{"compound": "tetragonal Ti3WRh2", "space_group": "P4/mmm, tetragonal", "method": "DFT-r2SCAN", "resistivity times mean free path along worst axis [×10⁻¹⁶ Ω m²]": 22.6}
{"compound": "monoclinic C6H14CuN2O5", "space_group": "C2/c, monoclinic", "method": "r²SCAN+rVV10", "mean Bader basin volume (N) [Å³]": 12.3, "mean Bader basin volume (H) [Å³]": 4.8, "mean Bader basin volume (Cu) [Å³]": 10.2, "mean Bader basin volume (C) [Å³]": 7.2, "mean Bader basin volume (O) [Å³]": 16.3}
{"compound": "tetragonal YPd4Ga2", "space_group": "P42/mnm, tetragonal", "method": "DFT-r2SCAN", "field gradient Vzz (Ga) [×10²¹ V/m²]": 4.69, "field gradient's asymmetry (Ga)": 0.37, "quadrupole coupling size (Ga) [MHz]": 19.4, "highest NQR line (Ga) [MHz]": 9.91}
{"compound": "Ni2FeTe3", "space_group": "P21/m", "method": "r²SCAN+rVV10", "states at the Fermi level [per eV per atom]": 0.55}
{"compound": "monoclinic SrNp4O12", "space_group": "C2/m, monoclinic", "system": "Mössbauer hyperfine parameters of 237Np", "method": "DFT-r2SCAN", "mean isomer shift against NpAl2 [mm/s]": -45}
{"compound": "orthorhombic CaAg2O4", "space_group": "Pbcm, orthorhombic", "method": "r²SCAN shifted to the HSE06 gap", "refractive index at 589 nm (along a)": 2.46, "refractive index at 589 nm (along b)": 3.14, "refractive index at 589 nm (along c)": 3.35}
{"compound": "cubic LiBa2PuO6", "space_group": "Fm-3m, cubic", "method": "r²SCAN+U", "electrons per atom (filled shells, Ba 5p)": 5.9, "band centre from the valence band top (filled shells, Ba 5p) [eV]": -10.69, "electrons per atom (filled shells, Pu 6d)": 1.8, "band centre from the valence band top (filled shells, Pu 6d) [eV]": -3.19, "electrons per atom (filled shells, Pu 5f)": 4.8, "band centre from the valence band top (filled shells, Pu 5f) [eV]": -1.90}
{"compound": "orthorhombic MgHg2Se3", "space_group": "Imm2, orthorhombic", "method": "r²SCAN+rVV10", "mean Bader charge (Mg) [e]": 1.64, "mean Bader charge (Hg) [e]": 0.44, "mean Bader charge (Se) [e]": -0.84}
{"compound": "tetragonal TiVSi", "space_group": "I4/mmm, tetragonal", "method": "DFT-r2SCAN", "remark": "metallic, and in good metals electrons carry most of the heat", "electronic thermal conductivity by Wiedemann Franz at 300 K [W/(m K)]": 19, "bulk over shear modulus": 2.91, "longitudinal sound speed [km/s]": 7.07, "transverse sound speed [km/s]": 3.43, "mean sound speed [km/s]": 3.86, "Debye temperature [K]": 472, "minimum lattice thermal conductivity [W/(m K)]": 1.3}
{"compound": "Ti2Nb6Sn", "space_group": "C2/m", "method": "DFT-r2SCAN", "states at the Fermi level per eV per atom of its element (Ti 3d)": 1.27, "states at the Fermi level per eV per atom of its element (Nb 4d)": 0.91, "states at the Fermi level per eV per atom of its element (Sn 5s)": 0.033, "states at the Fermi level per eV per atom of its element (Sn 5p)": 0.27}
{"compound": "tetragonal Ba2RuAuN", "space_group": "P4/mmm, tetragonal", "method": "r²SCAN+rVV10", "states at the Fermi level [per eV per atom]": 0.39}
{"compound": "Ti2CoNiPt2Zn2", "space_group": "P-4m2", "method": "r²SCAN + spin-orbit coupling", "magnetic anisotropy constant [MJ/m³]": -0.19, "magnetic anisotropy energy [meV per magnetic atom]": -0.13}
{"compound": "tetragonal MnNiZn6", "space_group": "P4/mmm, tetragonal", "method": "DFT-r2SCAN", "bulk modulus [GPa]": 113}
{"compound": "Sc2AgSn4", "space_group": "I4/mmm", "method": "DFT-r2SCAN", "nearest neighbours (Ag–Sn) [Å]": 3.08, "nearest neighbours (Sc–Sn) [Å]": 3.08}
{"compound": "triclinic TlMnGe2Cl8", "space_group": "P-1, triclinic", "method": "r²SCAN+U+rVV10", "sizes of spin moments (with spin-orbit coupling, Mn) [μB]": 3.74}
{"compound": "monoclinic Ca4AsSe2I", "space_group": "P2/m, monoclinic", "method": "r²SCAN + spin-orbit coupling", "valence spin splitting [meV]": 0.00, "valence spin splitting coefficient α [eV Å]": 0.00, "conduction spin splitting [meV]": 0.00, "conduction spin splitting coefficient α [eV Å]": 0.00}